DFT results

compound; case; theory; remark; E_vac − E_F [eV]
ordered MoSSe0.5Te0.5; As_Se defect in a sheet, dopant: As, 16.7%; PBE; doubtful; 4.86